DFT results

crystal, case, theory, remark, log10 of the forward reaction rate per site in s⁻¹ at unit coverages and 200 °C, log10 of the forward reaction rate per site in s⁻¹ at unit coverages and 300 °C, log10 of the forward reaction rate per site in s⁻¹ at unit coverages and 400 °C
the reaction Rh(CH2CHCH2)(CO)2* + O* → Rh(CO)2* + CH2CHCH2O* on Rh(111) precovered with 7.9 O per nm², 1.01 nm² cell, harmonic transition-state theory on rev-vdW-DF2, "this method missed its lab check on clean surfaces' barriers; the layer rearranges into a higher form than its reference, and a lower one may exist; the barrier may be too high, as the path starts above the reactants' lowest state; the search may have missed a lower arrangement of the layer; the barrier may be too low, as DFT didn't follow the whole path; DFT didn't follow the whole path; may be too fast, as any rise to the separated fragments isn't counted", -9.9, -5.7, -2.6